Calculated properties

* baddeleyite (ZrO$_{2}$), Cl-H pair (Cl$_\text{O}$–H$_\text{i}$), charge -1, spin 1/2, on the O site with 3 Zr at a mean 2.09 Å, about C1 symmetry, nucleus: Zr with 7 O at 2.05 to 2.28 Å, 3.17 Å from the atom with the most spin: hybrid DFT (HSE06) (remark: hardly checked against measurements for such a metal; much of the isotropic part may be the PAW potential's error; the isotropic part is numerically unsure by about 3 MHz; the orbital term is left out, and may be large; the isotropic part lacks core polarization) A(⁹¹Zr) principal value (smallest in magnitude) 12.5 MHz, ⁹¹Zr hyperfine interaction tensor eigenvalue of second-largest magnitude 23.2 MHz, largest-magnitude principal value of the ⁹¹Zr hyperfine tensor 28.2 MHz